Task: estimate the r²SCAN result for ZnCdNb2O7 (#74).
Answer: mean atomic volume 12 Å³/atom